First-principles data

## alpha-Al2O3 (R-3c, #167), defect pair of a Cl substitutional on O and a Zn substitutional on Al (Cl_O–Zn_Al), q = +1, S = 1/2, approximately C1 symmetry
DD-PBE0 on HSE06 geometries results
N↑ − N↓ summed over all Al atoms: -0.02 electrons
N↑ − N↓ summed over all Cl atoms: 0.01 electrons
N↑ − N↓ summed over all O atoms: 1.01 electrons
N↑ − N↓ summed over all Zn atoms: 0.00 electrons

## w-AlN, defect pair of a Ge substitutional on Al and a Hf substitutional on Al (Ge_Al–Hf_Al), q = -1, S = 1/2, approximate Cs symmetry
PBEsol on HSE06 geometries results
N↑ − N↓ summed over all Al atoms: 0.20 electrons
N↑ − N↓ summed over all Ge atoms: 0.17 electrons
N↑ − N↓ summed over all Hf atoms: 0.34 electrons
N↑ − N↓ summed over all N atoms: 0.30 electrons